Calculated properties

According to r2SCAN on HSE06 geometries, Pd incorporated on the Ga sublattice (Pd(Ga)) in monoclinic gallium oxide (charge 0, spin 1/2, on the Ga site with 6 O at a mean 2.00 Å, about C1 symmetry, nucleus: O with 3 Ga at 1.88 to 2.10 Å and 1 Pd at 2.06 Å, 2.06 Å from the atom with the most spin) has an oxygen-17 quadrupole coupling constant (QCC) of -2.87 MHz and a local spin population from Voronoi analysis of 0.023 electrons.
According to ωB97X-D3(BJ), gaseous AlMe2(NC4H8)⁻ (doublet, anion of: dimethyl(pyrrolidino)aluminium) (remark: the ion is at best metastable) has a Hirshfeld charge of the aluminum atom of 0.09 e, a Hirshfeld charge q(CH3) of each methyl ligand of -0.34 e, a Hirshfeld charge on the pyrrolidino ligand of -0.41 e, a Hirshfeld spin on Al of 0.72, a Hirshfeld spin population ρ_spin of each coordinated methyl group of 0.09 and a Hirshfeld spin population on the pyrrolidino ligand of 0.10.
At the r2SCAN+rVV10 level, the band of the skeletal bend at CH bonded to two C and Hf (mixed with the skeletal bend at Hf bonded to five C and three O; bend of CH bonded to two C and Hf; 2 modes per cell) at the reacting site after the step O-H* + (O)2Hf(C5H5)(NMe2)* → (O)3Hf(C5H5)* + HNMe2 (earlier: HfCp(NMe2)3 binds at O-H and loses NMe2 as HNMe2, then the grafted group loses NMe2 as HNMe2 to another O-H) on amorphous SiO₂ with 4.1 OH/nm² (simulation cell of 1.5 nm²) (remark: not checked against measurements; one small patch, and a learned potential made the glass; the product may have lower forms) shows an IR intensity per cell with the field normal to the surface of 2.2 km/mol.
At the TASK on r2SCAN geometries level, Zn2SnO4 (P4122) with Mo on 6.25% of the Zn sites (1.5×10²¹ cm⁻³) (periodic array of neutral dopants, site beside 6 O, at the undoped r2SCAN lattice, no spin-orbit coupling) (remark: not checked against measurements) shows a theoretical mean energy of the majority-spin Mo d level in the gap above the valence band edge of 1.94 eV, a theoretical bottom of the majority-spin Mo d level in the gap, above the valence band edge of 1.75 eV, a theoretical upper edge of the majority-spin Mo d in-gap level relative to the VBM of 2.08 eV, an occupation of the in-gap Mo d level in the majority-spin channel of 100 % and a localisation on the Mo atom of the majority-spin in-gap Mo d band of 78 %.